PW91 predicts that rhombohedral ordered Mg₀.₆₂₅Zn₀.₃₇₅Se (R3m) has an E_form of -1.0 eV atom⁻¹.
DFT-PBE predicts that tetragonal K₂TaNbO₆ (P4/mmm) (remark: doubtful: it includes the strain energy of another functional's geometry) has an E_form of -2.6 eV atom⁻¹.
DFT (LDA) predicts that cubic LiAgAuSn (F-43m) has an E_form of -0.3 eV atom⁻¹.
DFT-PBE gives AuCr2GaO4 (C2/m) (remark: not the ground state) an E_form of -1.4 eV atom⁻¹.
DFT-r2SCAN gives InGaSe2Te (P3m1) (remark: doubtful: it includes the strain energy of another functional's geometry) an E_form of -0.5 eV atom⁻¹.
DFT (LDA) predicts that K2NiF4-type Sr₂HfO₄ (remark: doubtful: it includes the strain energy of another functional's geometry) has an E_form of -3.5 eV atom⁻¹.
SevenNet-l3i5+D3(BJ) (machine-learned potential) gives monoclinic HgCd₇S₆Se₂ (Cm) an E_form of -0.6 eV atom⁻¹.
DFT-PBEsol gives tetragonal Al₃PSb₂ (I-4m2) an E_form of -0.2 eV atom⁻¹.
DFT-PBEsol predicts that orthorhombic NaTaS₃ (Amm2) has an E_form of -0.9 eV atom⁻¹.
MACE-MPA-0 (machine-learned potential) predicts that hexagonal Ta₂NbN₃ (P-6m2) has an E_form of -1.1 eV atom⁻¹.
DFT-r2SCAN predicts that Ir3Ag2Cu (P3m1) (remark: doubtful: it includes the strain energy of another functional's geometry) has an E_form of 0.2 eV atom⁻¹.
DFT-r2SCAN gives Sm2S3 (Pnma) (remark: doubtful: it includes the strain energy of another functional's geometry) an E_form of -2.1 eV atom⁻¹. As measured, Sm2S3 (phase not stated) has a formation enthalpy of -1058 kJ/mol (298.15 K).
DFT-PBEsol predicts that tetragonal monostrontium ruthenate (I4/mcm) has an E_form of -1.9 eV atom⁻¹.
PET-OMat-S (machine-learned potential) predicts that L12 FeNi₃ (Pm-3m) has an E_form of -0.1 eV atom⁻¹.
DFT (LDA) gives rhombohedral GePbCSn (R3m) an E_form of 0.9 eV atom⁻¹.
DFT-PBE gives orthorhombic Dy₂SmMn₂Ge₂ (Pbcm) an E_form of -0.4 eV atom⁻¹.
PBE+U gives orthorhombic Rb₂V₂Ga₂O₇ (Imm2) an E_form of -2.1 eV atom⁻¹.
TPSS gives FeCoPd (P3m1) (remark: doubtful: it includes the strain energy of another functional's geometry) an E_form of 0.1 eV atom⁻¹.
DFT (LDA) predicts that cubic titanium(IV) oxide (Fm-3m) has an E_form of -3.2 eV atom⁻¹. As measured, TiO2 (rutile, P42/mnm) has a formation enthalpy of -218 kcal/mol.
PET-OMAD-S (machine-learned potential) gives monoclinic GePb₃ (P2/m) an E_form of 0.1 eV atom⁻¹.
DFT-PBE predicts that Ca2OI2 (Cmmm) has an E_form of -1.9 eV atom⁻¹.
DFT-PBEsol gives rhombohedral ScVAs₂ (R-3m) an E_form of -0.8 eV atom⁻¹.
LAK predicts that PbTi2GeO6 (P4mm) has an E_form of -2.6 eV atom⁻¹.
DFT-r2SCAN gives Ge2O3 (P21/c) an E_form of -1.5 eV atom⁻¹.
DFT (LDA) gives monoclinic Fe₉NiPtPd (Pm) (remark: doubtful: it includes the strain energy of another functional's geometry) an E_form of 0.1 eV atom⁻¹.
DFT-PBEsol gives trigonal MgHg₅S₆ (P3m1) an E_form of -0.4 eV atom⁻¹.
LDA+SOC predicts that aluminium arsenide (AlAs) (remark: doubtful: it includes the strain energy of another functional's geometry) has an E_form of -0.5 eV atom⁻¹. As measured, AlAs (F-43m) has a formation enthalpy of -27.8 kcal/mol (298 K).
PET-OMat-S (machine-learned potential) gives FeAg3 (Pmm2) an E_form of 0.3 eV atom⁻¹.
DFT (LDA) predicts that cubic MnAuNiIn (P-43m) (remark: doubtful: it includes the strain energy of another functional's geometry) has an E_form of 0.1 eV atom⁻¹.
DFT-r2SCAN predicts that TaWC2 (P4/mmm) has an E_form of -0.2 eV atom⁻¹.
DFT-PBE gives Sr2Fe2O5 (P4/mmm) (spins ferromagnetic) an E_form of -2.0 eV atom⁻¹. Measurements on Sr2Fe2O5 (Ima2) find a formation enthalpy of -2.455 eV/atom (298 K).
MACE-MPA-0 (machine-learned potential) predicts that tetragonal Ce₂RuAlO₆ (I4/m) has an E_form of -2.8 eV atom⁻¹.